DFT results

- InGaZnO$_4$ in the amorphous phase, O atom (bonded to 1 In, 2 Ga and 1 Zn at 1.83 to 2.45 Å), defect-free, quenched sample 7: r2SCAN with semicore states (remark: such values missed their lab check; a learned potential made the glass; the sign means little, as η is near 1) electric quadrupole coupling constant C_Q of the O-17 nucleus 4.33 MHz